DFT results

Formula & Symmetry & System & Method & Remark & Result \\
\hline
K2ScSbTe3S & Pm & - & GGA-PBEsol & - & volume per atom 30.9 A^3/atom \\
wurtzite CdSe & P63mc & - & r²SCAN & without LO-TO splitting & ω_max(Γ) 185 cm^-1 \\
triclinic MnAs4 & P-1 & - & HSE & - & volume per atom 17.8 A^3/atom \\
tetragonal Ta3In & P4/mmm & (100) biaxial strain, ε_∥ = +2.4%, ε_⊥ = 0 & r²SCAN & - & lowest ω_opt(Γ) (< 0 if imaginary) 99.90 cm^-1 \\
half-Heusler TiPtGe & - & (110) biaxial strain, ε_∥ = +3%, ε_⊥ = 0 & r²SCAN & without LO-TO splitting & ω_max(Γ) 225 cm^-1 \\
tetragonal Y4SbS3 & I4/mmm & - & r²SCAN+SOC & doubtful: the average over energy may be far from the value at the Fermi level itself, and can even change the other way & electronic DOS in a window of about ±0.2 eV centered on the Fermi energy 0.428 states/eV per atom \\
Pt3Al & I4/mcm & - & PET-OMat-S (machine-learned potential) & - & volume per atom 15.1 A^3/atom \\
Zr2AuAg & Pmm2 & - & HSE & - & calculated E_g 0.00 eV \\
tetragonal ZrTiNi & P4/nmm & - & r²SCAN & - & electronic DOS in a window of about ±0.2 eV centered on the Fermi energy 1.027 states/eV per atom \\
CaRuIrAs2 & I-4m2 & - & PET-OMAD-S (machine-learned potential) & - & lowest ω_opt(Γ) (< 0 if imaginary) 110.1 cm^-1 \\
tetragonal Ta5Rh & P4/mmm & ε_biax = -1% in the (001) plane & HSE & - & calculated E_g 0.00 eV \\
rhombohedral CsLiS & R-3m & - & RS-DDH & - & calculated E_g 2.69 eV \\